A Sb-for-Bi substitution (Sb_Bi) in YZrBi in I4/mmm (1 in every 10 substituted) was studied in hybrid DFT (HSE06), where its D(E) averaged from about 0.4 eV below to about 0.4 eV above E_F equals 0.805 states/eV per atom.
Within DFT (PBEsol), the (100) face of Hf2WIrO8 in Cmm2 (slab thickness = 10.2 Å) (remark: doubtful: the cell isn't fully relaxed) is found to have a D(E) averaged from about 0.2 eV below to about 0.2 eV above E_F of 0.413 states/eV per atom.
Within PBEsol+DMFT, ZrTiSn in I4/mmm is found to have a largest local d moment surviving at long times in the paramagnet of 0.420 Bohr magnetons, a largest equal-time local magnetic moment of any d shell of 1.698 Bohr magnetons and a quasiparticle mass renormalization of 1.352.
The (101) face of Li2CuSn2 in I41/amd (slab thickness = 8.6 Å) was studied in hybrid DFT (HSE06), where its theoretical electronic band gap equals 0.00 eV.